Simulation summary

| Crystal | Space group | Case | Theory | Remark | Result | expt. |
|---|---|---|---|---|---|---|
| tetragonal WO3 | P4/ncc | +1.2% biaxial strain in the (001) plane | PBE0@PBE | - | calculated energy gap 3.15 eV | unstrained WO3 (P21/c): band gap = 2.8 eV (approximate) |
| θ-aluminum oxide | - | - | WC | - | calculated direct gap Eg,dir 4.761 eV | Al2O3 (α, R-3c): band gap = 8.7 eV (single crystal) |
| GaAlN₂ | P3m1 | pressurized to 5 GPa | HSE06@PBE | - | calculated direct gap Eg,dir 4.310 eV | - |
| CuAu-I ordered GaInAs2 | P-4m2 | at 1.5 GPa | r2SCAN meta-GGA | - | volume per atom 25.0 Å3/atom | - |
| KNbS3 | R3m | - | DFT (PBE) | - | calculated energy gap 0.49 eV | - |
| Cr₂FeCoO₆ | R3 | - | r2SCAN meta-GGA | doubtful | average electron effective mass 6.65 m_0 | - |
| Cs4LiAgV2O8 | Cm | -3% uniaxial strain along [100] | DFT (PBEsol) | - | largest Li–ligand distance in the first coordination shell 2.060 Å; average strain perpendicular to the loading direction 1.039 % | - |
| CdZnS2 | Ima2 | - | MACE-MPA-0 (machine-learned potential) | - | total-energy difference E − E(ordered P4̄m2) 7.838 meV atom⁻¹ | - |